Calculated properties

| compound | space group | system | method | remark | highest Γ-point phonon frequency [cm^-1] |
|---|---|---|---|---|---|
| NbRu2Fe | P4/mmm, tetragonal | - | SevenNet-0 (machine-learned potential) | without LO-TO splitting | 198 |
| MgSc2Fe | P4/mmm, tetragonal | - | DFT-PBEsol | without LO-TO splitting | 284 |
| Co2Pt3Ni2 | R3m, rhombohedral | - | MACE-MPA-0 (machine-learned potential) | without LO-TO splitting | 241 |
| C14H16Ag2N6O8 | P-1, triclinic | at 4 GPa | PET-OMAD-S+D3(BJ) (machine-learned potential) | without LO-TO splitting | 3149 |
| ZrIr2Au | P4/mmm, tetragonal | - | PET-OMAD-S (machine-learned potential) | without LO-TO splitting | 196 |
| AgLaPt2Al2 | P-3m1, trigonal | - | hybrid DFT (HSE06) | without LO-TO splitting | 300 |
| Mg2CdZnS4 | P3m1, trigonal | - | MACE-MPA-0 (machine-learned potential) | without LO-TO splitting | 362 |
| Al2TeS4 | C2/m, monoclinic | - | PET-OMat-S+D3(BJ) (machine-learned potential) | without LO-TO splitting | 526 |
| CaLiAs | P-6m2, hexagonal | - | DFT-PBEsol | without LO-TO splitting | 454 |
| CrIrGa | P3m1, trigonal | - | DFT-PBEsol | doubtful; without LO-TO splitting | 265 |
| Nb3WCo2Si4 | C2, monoclinic | - | PET-OMat-S (machine-learned potential) | without LO-TO splitting | 483 |
| CdSiO3 | P21/c | +2% uniaxial strain along [010] | DFT-PBEsol | without LO-TO splitting | 1075 |
| Mn2Ta2CSi2 | I4/mmm, tetragonal | - | DFT (r2SCAN) | doubtful; without LO-TO splitting | 785 |
| LaVGeN | P4/nmm, tetragonal | - | PET-OMat-S (machine-learned potential) | without LO-TO splitting | 601 |
| W4Mo3 | R-3m, rhombohedral | - | DFT-PBEsol | without LO-TO splitting | 229 |
| HfTi7N8O4 | Imm2, orthorhombic | - | MACE-MPA-0 (machine-learned potential) | without LO-TO splitting | 817 |